HSE predicts that the (100) surface of ScAlGe in Cmcm (7.9 Å film) has a density of states within about 0.2 eV of the Fermi level of 0.294 states/eV per atom. GGA-PBEsol gives a neutral rhodium monovacancy (site 5 of 5) in Rh$_{14}$CuAl in P4/mmm (32-atom simulation cell) a density of states within about 0.4 eV of the Fermi level of 1.303 states/eV per atom. GGA-PBEsol gives the (100) face of V$_7$Cr in I4/mmm (10.4 Å thick film) a surface energy of 2.78 J/m². vdW-DF-C09 predicts that Ba$_2$CdP$_2$ in Cmc2$_1$ (remark: doubtful: it includes the strain energy of another functional's geometry) has an energy of formation of -1.00 eV per atom. HISS gives YFe4Si2 in P42/mnm a computed band gap of 0.00 eV. SevenNet-l3i5 (machine-learned potential) predicts that Sr2Bi2NiTe2O12 in R-3 has a volume of 13.3 Å³ per atom. PET-OMAD-S (machine-learned potential) predicts that AgAl$_8$ in I4/mmm has a bulk modulus of 83 GPa. MS-B86bl predicts that the (110) surface of Sc4TiIr5 in P4/mmm (8.7 Å film) (remark: doubtful: it includes the strain energy of another functional's geometry) has a surface energy of 1.99 J/m². GGA-PBEsol gives Sr$_6$Pt$_2$Au in P$\bar{3}$1m a bulk modulus of 29 GPa. r2SCAN+D3(BJ) gives a neutral palladium monovacancy in PdAu$_3$ in Pmm2 (32-atom host supercell, Au-rich regime) a defect formation energy of 0.85 eV. Experiment gives undoped YCuO2 (phase not stated) an optical gap of 3.5 eV. M05 gives cadmium replacing copper in delafossite YCuO$_2$ in R$\bar{3}$m (site fraction 1/7) a computed widest gap near the Fermi level of 2.010 eV, a computed gap between filled and empty levels of 1.410 eV, a net spin moment of the cell of 1 μB and a largest spin moment on one atom of 0.223 μB. HSE12s predicts that the (010) face of SrSnS$_2$ in P2$_1$/m (8.3 Å thick film) has a computed smallest direct gap of 1.913 eV. GGA-PBEsol predicts that cadmium replacing palladium (site 4 of 4) in ZrMn$_2$Pd$_9$ in P4/mmm (site fraction 1/18) has a lattice constant a of 3.901 Å, a lattice constant c of 11.80 Å, a mean distance from the doped site to its 12 nearest neighbours of 2.817 Å and a change in volume per atom of 1.380 %. r²SCAN gives the (010) face of Ru$_2$CoNiGe$_4$ in Cm (3.7 Å thick film) a surface energy of 1.52 J/m². vdW-DF2 predicts that the (110) surface of VMnFeAl in F-43m (4.0 Å film) (remark: doubtful) has a density of states within about 0.2 eV of the Fermi level of 0.865 states/eV per atom, a spin polarisation near the Fermi level of -34.62 % and a largest spin moment on one atom of 2.810 μB. r2SCAN+rVV10 predicts that the (100) face of FeIr$_2$Rh in I4/mmm (3.8 Å thick film) has a surface energy of 3.22 J/m². optB88-vdW predicts that BaIr2Sn2 in P4/nmm (remark: doubtful: it includes the strain energy of another functional's geometry) has an energy of formation of -0.25 eV per atom. r²SCAN predicts that the (0001) face of Ti$_6$Bi$_2$N in P$\bar{3}$m1 (4.8 Å thick film) has a mean distance to the nearest neighbour of 2.271 Å, a distance between the film's outermost nuclei of 3.295 Å and a shortest distance between two atoms of 2.049 Å. r2SCAN+SOC gives tin replacing silicon in vanadium disilicide in I4/mmm (site fraction 1/18) a density of states within about 0.4 eV of the Fermi level of 0.411 states/eV per atom. In experiments on Zn2SiO4 (willemite, R-3), the formation enthalpy is -1636.5 kJ/mol, or -2.423 eV/atom (298 K). WC gives zinc silicate phase II (remark: doubtful: it includes the strain energy of another functional's geometry) an energy of formation of -2.06 eV per atom. Experimentally, Si0.5Ge0.5 (alloy, amorphous) has an optical gap of 1.43 eV (film, hydrogenated a-Si,Ge:H, about 50 at.% Ge, magnetron sputtered, Tauc plot). HSE gives tin replacing germanium (site 1 of 3) in ordered Si$_{0.5}$Ge$_{0.5}$ in P$\bar{6}$m2 (site fraction 1/24) a computed widest gap near the Fermi level of 0.841 eV and a computed gap between filled and empty levels of 0.841 eV. GGA-PBEsol predicts that a neutral Cu vacancy in Ca4CuGa in I422 (24-atom cell) has a density of states within about 0.4 eV of the Fermi level of 0.916 states/eV per atom. r²SCAN gives the (010) face of Zr$_6$IrCu$_5$ in Cmmm (20.4 Å thick film) (remark: doubtful: the cells may differ in a second way, such as a distortion that only some of them made, so their differences needn't come from the stated change) a surface energy of 1.72 J/m². GGA-PBEsol predicts that the (100) face of ordered In$_{0.8}$Al$_{0.2}$As in I$\bar{4}$ (9.5 Å thick film) has an electron affinity of 3.95 eV. PET-OMAD-S (machine-learned potential) gives CdHg5Te6 in P31m a volume of 34.6 Å³ per atom. GGA-PBEsol gives a (001) film of LiCaAs (about 8 Å thick, with Ba for the outermost Ca) an electron affinity of 1.39 eV. HSE predicts that a neutral indium monovacancy (next to 3 Ag, 3 Au and 6 In) in Au$_3$Ag$_7$In$_2$ in P3m1 (48-atom supercell, elemental reference states) (remark: doubtful: it includes the strain energy of another functional's geometry) has a defect formation energy of -0.32 eV. HSE gives Sn substituting for In in Zr5InPb3 in P63/mcm (1 in 4) a substitution energy of -0.58 eV. MACE-MPA-0+D3(BJ) (machine-learned potential) predicts that lead replacing gallium in AgZn$_2$GaSe$_4$ in Pm (site fraction 1/4) has a substitution energy of 0.91 eV. GGA-PBEsol predicts that a neutral silver monovacancy (site 1 of 2) in CsRbAg$_2$HfSe$_4$ in P2 (36-atom supercell, elemental reference states) has a defect formation energy of 1.29 eV. r²SCAN predicts that the (110) face of Ir$_2$AuZn$_3$ in P4/mmm (8.7 Å thick film) has a density of states within about 0.2 eV of the Fermi level of 0.433 states/eV per atom. r2SCAN+D4+SOC predicts that a freestanding sheet of ordered InSbSe$_{1.5}$Te$_{1.5}$ in C2/m (2-layer slab) has a computed smallest direct gap of 0.841 eV.